Compound	Symmetry	System	Method	Remark	Result
Pt4Se3S5	Pm	-	rev-vdW-DF2	doubtful	electron effective mass m* 0.25 m_0
Zn4Hg2Se2TeS3	C2	-	SCAN+rVV10	-	theoretical bandgap energy 0.80 eV
FeCuP	P4/nmm	-	rev-vdW-DF2	-	cell volume per atom 12.0 Å³/atom
Sn4S2TeSe	Pm	-	hybrid DFT (HSE06)	-	theoretical bandgap energy 0.82 eV
Zr3SeTe5	P3m1	-1.6% (0001) biaxial strain	r2SCAN+rVV10	-	DOS within ~0.2 eV of EF 0.239 states/eV per atom
ZnAl2GeN4	Pm	-	LC-ωPBE	-	theoretical bandgap energy 8.43 eV
HfTiIr2Zn2Ga2	P-4m2	-	hybrid DFT (HSE06)	doubtful: the gap is so narrow that the bands may be inverted	harmonic mean of the directional hole effective masses 0.457 m_0
Cd2Hg2ZnS5	I-4m2	-0.5% (001) biaxial strain	rVV10	-	theoretical minimum vertical band gap 0.294 eV